Computed values

compound, space group, method, result
Zr6PdC4, Cmcm, r²SCAN, Zr 4d orbital occupancy per atom 2.8; Pd 4d orbital occupancy per atom 9.1; barycentre of the filled part of the Pd 4d band referenced to the Fermi energy -3.91 eV; C 2p orbital occupancy per atom 3.3; barycentre of the filled part of the C 2p band referenced to the Fermi energy -2.78 eV
orthorhombic Dy2FeC4, "Ibam, orthorhombic", r²SCAN, Dy 5d orbital occupancy per atom 1.9; barycentre of the filled part of the Dy 5d band referenced to the Fermi energy -3.78 eV; Fe 3d orbital occupancy per atom 6.8; barycentre of the filled part of the Fe 3d band referenced to the Fermi energy -2.10 eV; C 2p orbital occupancy per atom 3.2; barycentre of the filled part of the C 2p band referenced to the Fermi energy -4.75 eV
orthorhombic BaIr4Ge6, "Fmm2, orthorhombic", r²SCAN, Ge 4p orbital occupancy per atom 2.7; barycentre of the filled part of the Ge 4p band referenced to the Fermi energy -4.05 eV
USnSe3, P21/m, r2SCAN+rVV10, U 6d orbital occupancy per atom 2.4; U 5f orbital occupancy per atom 2.9; occupied U 5f band centre relative to the VBM -0.97 eV; Sn 5s orbital occupancy per atom 1.9; occupied Sn 5s band centre relative to the VBM -5.96 eV; Sn 5p orbital occupancy per atom 1.7
RbPb2BiCl8, P2/m, r2SCAN+rVV10, Rb 4p orbital occupancy per atom 6.0; occupied Rb 4p band centre relative to the VBM -8.90 eV; Pb 6s orbital occupancy per atom 2.0; occupied Pb 6s band centre relative to the VBM -6.15 eV; Pb 6p orbital occupancy per atom 1.2; Bi 6s orbital occupancy per atom 2.0
BaPd3S4, Pm-3n, r²SCAN, Ba 5p orbital occupancy per atom 6.0; barycentre of the filled part of the Ba 5p band referenced to the Fermi energy -11.01 eV; Pd 4d orbital occupancy per atom 9.0; barycentre of the filled part of the Pd 4d band referenced to the Fermi energy -2.44 eV; S 3p orbital occupancy per atom 4.7; barycentre of the filled part of the S 3p band referenced to the Fermi energy -2.90 eV
hexagonal CaMg2Cu9, "P6_3/mmc, hexagonal", r²SCAN, Cu 3d orbital occupancy per atom 9.8; barycentre of the filled part of the Cu 3d band referenced to the Fermi energy -3.18 eV
tetragonal Sc3AgC, "I4/mcm, tetragonal", r²SCAN, Sc 3d orbital occupancy per atom 1.8; barycentre of the filled part of the Sc 3d band referenced to the Fermi energy -1.74 eV; Ag 4d orbital occupancy per atom 9.7; barycentre of the filled part of the Ag 4d band referenced to the Fermi energy -5.00 eV; C 2p orbital occupancy per atom 3.6; barycentre of the filled part of the C 2p band referenced to the Fermi energy -2.35 eV
Cs2BaNpF8, I-4m2, r2SCAN+U, Np 5f orbital occupancy per atom 3.6; occupied Np 5f band centre relative to the VBM -0.60 eV; F 2p orbital occupancy per atom 5.6; occupied F 2p band centre relative to the VBM -2.88 eV
Y7Mg, Fm-3m, r²SCAN, Y 4d orbital occupancy per atom 2.1; barycentre of the filled part of the Y 4d band referenced to the Fermi energy -0.86 eV
La2Ir3AlSi4, P-4m2, r²SCAN, La 5d orbital occupancy per atom 2.3; barycentre of the filled part of the La 5d band referenced to the Fermi energy -2.83 eV; La 4f orbital occupancy per atom 0.2; barycentre of the filled part of the La 4f band referenced to the Fermi energy -1.97 eV; Ir 5d orbital occupancy per atom 8.1; barycentre of the filled part of the Ir 5d band referenced to the Fermi energy -3.02 eV
AgCu2SnTe4, I-42m, r2SCAN+rVV10, Ag 4d orbital occupancy per atom 9.8; barycentre of the filled part of the Ag 4d band referenced to the Fermi energy -4.19 eV; Cu 3d orbital occupancy per atom 9.8; barycentre of the filled part of the Cu 3d band referenced to the Fermi energy -2.42 eV; Sn 5s orbital occupancy per atom 1.4; barycentre of the filled part of the Sn 5s band referenced to the Fermi energy -7.93 eV
BiSbTe3, R3m, r2SCAN+rVV10, Bi 6s orbital occupancy per atom 2.0; occupied Bi 6s band centre relative to the VBM -11.05 eV; Bi 6p orbital occupancy per atom 2.6; Sb 5s orbital occupancy per atom 1.9; occupied Sb 5s band centre relative to the VBM -8.98 eV; Sb 5p orbital occupancy per atom 2.7
hexagonal WGaAl4, "P6_322, hexagonal", r²SCAN, W 5d orbital occupancy per atom 5.5; barycentre of the filled part of the W 5d band referenced to the Fermi energy -2.36 eV; Ga 4s orbital occupancy per atom 1.0; barycentre of the filled part of the Ga 4s band referenced to the Fermi energy -6.98 eV; Ga 4p orbital occupancy per atom 2.3; barycentre of the filled part of the Ga 4p band referenced to the Fermi energy -4.35 eV
monoclinic C12H12F8I2N2, "P2_1/c, monoclinic", r2SCAN+rVV10, C 2p orbital occupancy per atom 2.5; occupied C 2p band centre relative to the VBM -4.68 eV; H 1s orbital occupancy per atom 0.7; occupied H 1s band centre relative to the VBM -4.12 eV; N 2p orbital occupancy per atom 3.6; occupied N 2p band centre relative to the VBM -2.41 eV
orthorhombic LuCoGe, "Pnma, orthorhombic", r²SCAN, Ge 4s orbital occupancy per atom 1.3; barycentre of the filled part of the Ge 4s band referenced to the Fermi energy -9.29 eV; Ge 4p orbital occupancy per atom 3.2; barycentre of the filled part of the Ge 4p band referenced to the Fermi energy -3.24 eV
monoclinic Sc2Ti4Sn3C3, "C2/c, monoclinic", r²SCAN, C 2p orbital occupancy per atom 3.4; barycentre of the filled part of the C 2p band referenced to the Fermi energy -3.21 eV
orthorhombic YCuSnSeS2, "Cmcm, orthorhombic", r²SCAN, Y 4d orbital occupancy per atom 1.9; Cu 3d orbital occupancy per atom 9.7; occupied Cu 3d band centre relative to the VBM -2.15 eV; Sn 5s orbital occupancy per atom 1.9; occupied Sn 5s band centre relative to the VBM -5.80 eV; Sn 5p orbital occupancy per atom 1.5
HfNi6Sn, P4/mmm, r²SCAN, Hf 5d orbital occupancy per atom 3.3; barycentre of the filled part of the Hf 5d band referenced to the Fermi energy -3.16 eV; Ni 3d orbital occupancy per atom 8.9; barycentre of the filled part of the Ni 3d band referenced to the Fermi energy -1.91 eV; Sn 5s orbital occupancy per atom 1.4; barycentre of the filled part of the Sn 5s band referenced to the Fermi energy -8.67 eV
Ca4FeAl5Si6O24(OH)2, Pm, r2SCAN+U, Si 3p orbital occupancy per atom 0.9; occupied Si 3p band centre relative to the VBM -4.58 eV; O 2p orbital occupancy per atom 5.2; occupied O 2p band centre relative to the VBM -2.92 eV
orthorhombic LaPd5Sn2, "Immm, orthorhombic", r²SCAN, Sn 5s orbital occupancy per atom 1.4; barycentre of the filled part of the Sn 5s band referenced to the Fermi energy -7.87 eV; Sn 5p orbital occupancy per atom 2.6; barycentre of the filled part of the Sn 5p band referenced to the Fermi energy -3.36 eV
chkalovite Na2BeSi2O6, -, r²SCAN, Si 3p orbital occupancy per atom 0.9; occupied Si 3p band centre relative to the VBM -4.12 eV; O 2p orbital occupancy per atom 5.2; occupied O 2p band centre relative to the VBM -2.32 eV
rhombohedral Sc4IrPd2Ag, "R-3m, rhombohedral", r²SCAN, Ag 4d orbital occupancy per atom 9.7; barycentre of the filled part of the Ag 4d band referenced to the Fermi energy -5.59 eV
monoclinic Pu2HBr3, "C2/m, monoclinic", r2SCAN+U, Pu 6d orbital occupancy per atom 1.6; Pu 5f orbital occupancy per atom 5.7; barycentre of the filled part of the Pu 5f band referenced to the Fermi energy -1.05 eV; H 1s orbital occupancy per atom 1.1; barycentre of the filled part of the H 1s band referenced to the Fermi energy -4.77 eV; Br 4p orbital occupancy per atom 5.2